According to r2SCAN, an In atom (bonded to 5 O at 2.05 to 2.20 Å) in amorphous-phase InGaZnO$_4$ (pristine structure from quench run 3) (remark: such values missed their lab check, which had only other elements; a learned potential made the glass) has a quadrupole coupling C_Q of ¹¹⁵In of 168 MHz and a field-gradient asymmetry η of 0.73.